First-principles data

When RbYbP₄O₁₂ in P2₁/c is calculated with DFT (r2SCAN), the electron effective mass for density of states calculations is 22 m_e, the electron effective density of states (Nc) at 300 K is 2.6e+21 cm^-3, the energy separation to the next conduction band of the same spin is 0.00 eV, the effective hole mass for density of states calculations is 12 m_e, the effective valence band density of states (300 K) is 1.1e+21 cm^-3 and the VB1–VB2 splitting in the spin channel of the VBM is 0.00 eV.
We ran r2SCAN+U on Rb₄CoSi₂O₇ in P1̄ and found that its effective mass of holes at an angle of 12° to [011] is 2.8 m_e and its m* of holes at 13° from the normal to (100) is 20 m_e.